## reactant complex of the gas-phase reaction Si(CH3)2(N(CH3)2)2 + cyclo[NHSiH2NHSiH2] → Si(CH3)2(N(CH3)2)(NHSiH2NHSiH2N(CH3)2), singlet; second reactant: a molecular model of a silazane ring of two Si; surface modeled: silicon nitride
PW6B95-D3(BJ)//ωB97X-D3(BJ) results
remark: not checked against measurements; a structure keeps a stray imaginary mode
enthalpy at 298 K with respect to the infinitely separated reactants: -26.9 kJ mol⁻¹

## Al1 Ir1 (Pm3̄m), unsupported nanowire of diameter 0.81 nm with its axis along [111], made, 20 atoms/cell, cell formula Al₁₀Ir₁₀, 300 K, I ∥ wire axis
PBEsol + non-self-consistent spin-orbit coupling on rescaled r2SCAN geometries results
remark: not checked against measurements
conductance in the ballistic limit: 2.86 G₀
ballistic electrical conductance divided by cross-section area: 0.430 ×10¹⁵ S/m²
conductance per unit cross section relative to bulk in the ballistic limit: 1.38
conductivity normalised by its bulk value at the same constant τ: 0.414

## surface reaction Hf(NH)Br₂(ads) → Hf(HBr)NBr(ads) on HfN(100) with Hf/N termination
r2SCAN+rVV10//rev-vdW-DF2 results
remark: the same calculation in rev-vdW-DF2 missed its lab check; the program warned about an electronic state; probably too high; only an estimate, as no saddle converged
activation energy (E_a) relative to the adsorbed reactant state: 3.31 eV

## CaMgSi₂O₆ in the amorphous state, reaction Si-O + H2O → Si-OH + H-O of one molecule with one Si-O bond, breaking one 1.91 Å bond picked to give a low-energy product, where the target Si has 5 bonds to O and the outgoing O has 2 to Si and 1 to Mg, the breaking one meeting the others at 93° and 138°
r2SCAN+rVV10 results
remark: barely checked against measurements; a learned potential made the glass; other bonds change too; probably about 0.2 eV too low, to judge by coupled cluster on molecules; the search is unsure in glasses with a metal; the highest of 2 saddles
saddle-point energy (isolated molecule + pristine glass taken as zero): 0.33 eV

## slab model of the orthorhombic Pca21 ZrO₂ (111) surface (free-standing, 5 cation layers), P ∥ c, 2 × (O → 2 F) per face, 46 Å² cell
r2SCAN+rVV10 results
remark: the same calculation in HSE06 missed its lab check; it may have no barrier to the lower form; only metastable; the k-mesh can miss a band edge
ionization energy from the bulk VBM at the positive polar surface: 8.25 eV
bulk-referenced IP on the negative side of the polarization: 9.55 eV

## gaseous AsI3, name: arsenic triiodide
r2SCAN-D4//ωB97X-D3(BJ) results
remark: not checked against measurements
IE_ad: 8.73 eV
EA (adiabatic): 2.38 eV

## gas-phase reaction SiI(CH3)3 → Si(CH2)(CH3)2 + HI
transition-state theory on CCSD(T)//ωB97M-V with Lindemann falloff results
remark: the same calculation in ωB97M-V missed its lab check on main-group rates; the saddle lies below the separated products
log10 of the pressure-dependent rate constant in s⁻¹ at 300 °C and 100 Pa of N₂: -12.9

## gas-phase reaction AlCl2(NiPr2) → AlCl2 + NiPr2
ωB97M-V//PBE0-D3(BJ) results
remark: not checked against measurements
BDE at 298 K: 389.0 kJ mol⁻¹
Gibbs energy change on reaction at 298 K and 1 bar: 330 kJ mol⁻¹
Gibbs energy change on reaction at 500 K and 1 bar: 288 kJ mol⁻¹
Gibbs energy change on reaction at 700 K and 1 bar: 248 kJ mol⁻¹

## the reaction Mo(C6H6)(CO)3* → Mo(C6H6)(CO)2* + CO* on Mo(110)
rev-vdW-DF2 results
remark: this method missed its lab check; it probably has a faster way to split
activation energy (E_a) relative to the adsorbed reactant state: 0.48 eV
transition-state energy referenced to the vapor-phase reactant: -4.84 eV

## a-In-Zn-O (cation ratio In:Zn = 1:3), O atom (bonded to 3 Zn at 1.88 to 1.96 Å), melt-quench model no. 1, without defects
r²SCAN results
remark: such values missed their lab check; a learned potential made the glass; the sign means little, as η is near 1
NQCC C_Q for ¹⁷O: -3.78 MHz
asymmetry η_Q of the quadrupole coupling tensor: 0.97

## CH3OH adsorbed on Si-terminated hexagonal MoSi2(10-11)
r2SCAN+rVV10//rev-vdW-DF2 results
remark: the same calculation in rev-vdW-DF2 missed its lab check on binding energies
ΔG_ads (harmonic approximation, 200 °C, 10 Pa): 0.49 eV
ΔG_ads (harmonic approximation, 300 °C, 10 Pa): 0.73 eV
ΔG_ads (harmonic approximation, 400 °C, 10 Pa): 0.97 eV

## bare C54-TiSi2(001), surface Si atom (bonded to Si and 4 Ti, and to Ta of the adsorbate; 0.1 Å below the adsorbate-free surface's top heavy atom; one of 2 alike) beside intact adsorbed TaCl5, coverage 0.64 per nm²
r2SCAN ΔSCF on r2SCAN+rVV10 geometries results
remark: its lab check passed, but had no case like this; the thin slab distorts; the surface is metastable, as it has a lower form; at best metastable, as a reacted form is lower
Si 2p3/2 BE (vs. E_F, one-point calibration to experiment): 99.00 eV
XPS chemical shift of Si 2p3/2 from the substrate component: 0.02 eV
Si 2p3/2 initial-state shift vs. the substrate line: 0.01 eV
screening component of the substrate-referenced silicon 2p3/2 binding-energy shift: 0.01 eV

## bare Mo(110) vs. a-TiO₂ (4.1 OH/nm²), initial uptake of MoO2Cl2 after the inhibitor (dimethylamino)trimethylsilane (100 Pa; a layer with a one-molecule gap in each cell wherever it stays), under 10 Pa of precursor
transition-state theory on r2SCAN+rVV10 (no better than guessing on published processes) results
remark: this method missed its lab check on sticking probabilities; first steps on ideal surfaces, not a film's selectivity; one patch of a glass that a learned potential made; this approach missed its lab check on selectivity; uptake on Mo(110) may be too high; uptake on TiO2 may be too low
log10 of the uptake rate ratio of Mo(110) to TiO₂ at 250 °C: 2.5
log10 of the uptake rate ratio of Mo(110) to TiO₂ at 400 °C: 3.2
log10 of the uptake rate ratio of Mo(110) to TiO₂ at 550 °C: 3.6

## homonuclear pair of neutral indium atoms in isolation, lowest electronic state found, head-on collision, vs. center-of-mass energy
scalar-relativistic Hartree-Fock results
remark: not checked against measurements
distance of closest approach at 1 eV: 2.308 Å
distance of closest approach at 3 eV: 2.091 Å
distance of closest approach at 10 eV: 1.805 Å
distance of closest approach at 30 eV: 1.530 Å
distance of closest approach at 100 eV: 1.244 Å
distance of closest approach at 300 eV: 0.985 Å

## Pt (111), bare, HfCl4 adsorbed on a full inhibitor layer of 3-hexyne (bound by hexyne → C6H9* + ½ H2; 3.0 per nm²), less one molecule per cell,, cell footprint 1.67 nm²
transition-state theory on optB88-vdW//r2SCAN+rVV10 results
remark: not checked against measurements; with estimated vibrations
E_a(molecular desorption, 250 °C) in the Arrhenius rate law: 1.14 eV
lg(k_des/s⁻¹), molecular desorption, T = 150 °C: 3.5
lg(k_des/s⁻¹), molecular desorption, T = 250 °C: 6.1
lg(k_des/s⁻¹), molecular desorption, T = 350 °C: 7.9

## an isolated pair of neutral Ni and Os atoms, lowest electronic state found, relative to the separate atoms
scalar-relativistic CCSD(T) results
remark: not checked against measurements; lacks spin-orbit coupling, which matters here
E_int at R = 1 Å: 142.4 eV
E_int at R = 1.1 Å: 85.25 eV
E_int at R = 1.2 Å: 51.10 eV
E_int at R = 1.3 Å: 30.48 eV
E_int at R = 1.4 Å: 17.95 eV
E_int at R = 1.5 Å: 10.34 eV

## rock-salt MgO with 1 Be for Mg in 16 formula units, (001) film clamped to the lattice of NbN, space group Cm, pseudocubic axes a ≤ b
PBEsol on r2SCAN+rVV10 geometries results
remark: not checked against measurements
average a-axis dynamical effective charge of oxygen: -2.00 e
bb component of the Born effective charge tensor averaged over O sites: -2.00 e
average Born effective charge of O along the c axis: -1.95 e

## Pca2₁ ZrO₂ with 6.25% Sc on cation sites, compensated by vacancies on 1.56% of O sites, (111) layer strained biaxially by +3%, random alloy modelled by a single Zr₃₀Sc₂O₆₃ SQS, no domain walls, long axis as 1 and polarization direction as 3, fluorite taken as the nonpolar reference
GGA-PBEsol results
remark: not checked against measurements; the polar phase is strongly distorted
out-of-plane d33,f of a substrate-clamped film: 9.43 pm/V

## a free-standing (-111) film of 5 cation layers cut from monoclinic (P21/c) HfO2, in-plane lattice relaxed, with areas as cut, bare
r2SCAN+rVV10 results
remark: the same calculation in HSE06 missed its lab check; the k-mesh can miss a band edge
IE from the bulk valence band edge (two-face mean): 7.28 eV

## wurtzite GaN, interstitial iron, charge +2, spin 2, about Cs symmetry, nucleus: Ga with 4 N at 1.89 to 2.06 Å and 1 Fe at 2.52 Å, 2.52 Å from the atom with the most spin, mean of 2 alike
DD-PBE0 on HSE06 geometries results
remark: the sign means little, as η is near 1
⁶⁹Ga quadrupole coupling constant: 34.2 MHz

## a-SiO₂ with a surface OH coverage of 4.1 per nm², reaction O-[C8H11O2Si]* + MoCl5 → O-MoCl4* + [C8H11O2Si]Cl at a full inhibitor layer of trimethoxy(phenyl)silane (bound by SiPh(OMe)3 + H* → SiC8H11O2* + CH4O; 2.1 per nm²), less one molecule per cell,, cell footprint 1.45 nm²
r2SCAN+rVV10 results
remark: one patch of a glass that a learned potential made; the reference layer relaxed to a lower form; the slab has a lower form
reacting Si···Cl separation at the transition state: 2.26 Å
reacting Mo···O separation at the transition state: 2.11 Å
reacting Si···O separation at the transition state: 2.05 Å
reacting Mo···Cl separation at the transition state: 2.49 Å

## gaseous O2
PBE0-D3(BJ) results
electric dipole moment: 0.00 D
E(HOMO): -8.87 eV
calculated HOMO–LUMO energy gap: 6.10 eV
zero-point energy (ZPE): 10.2 kJ mol⁻¹
S⦵ at 298 K: 205 J/(mol K)

## CH₂CHCHCH₂* → CH₂CHCCH₂* + H* on Rh(211)
r2SCAN+rVV10//rev-vdW-DF2 results
remark: the same calculation in rev-vdW-DF2 missed its lab check; the slab's lower magnetic state isn't used
activation energy (E_a) relative to the adsorbed reactant state: 0.99 eV
transition-state energy referenced to the vapor-phase reactant: -2.31 eV

## electron-induced ion-pair dissociation of gaseous ZnCl₂(AsH₃) into AsH₃⁺ and ZnCl₂⁻
PBE0-D3(BJ)//ωB97X-D3(BJ) results
remark: not checked against measurements
0 K thermochemical limit for the reaction: 8.90 eV